Simulation summary

LAK on r2SCAN geometries run on bromine-doped cubic ZnS (space group F-43m), 6.25% S-site substitution, 1.6×10²¹ cm⁻³, periodic array of neutral dopants, at the undoped r2SCAN lattice, no spin-orbit coupling (remark: the same calculation in HSE06 missed its lab check; the sampled k-points may miss some valleys) finished: optical effective mass of electrons m*_opt = 0.511 m0, bare free-carrier plasmon energy = 2.07 eV